clean Mo(110) surface, Ru atom (bonded to 5 O, and to 2 Mo of the surface) of intact adsorbed Ru(acac)3, at a coverage of 0.65/nm² by r²SCAN+rVV10 (remark: partly dissociated, with a bond stretched by over 18%; at best metastable, as a reacted form is lower) -> d_min(Ru–O) 1.99 Å, longest Ru–O bond 2.32 Å, shortest Ru–Mo bond length to the surface 2.64 Å, d_max(Ru–Mo_surf) 2.70 Å, height above the topmost non-hydrogen atom of the adsorbate-free surface 2.2 Å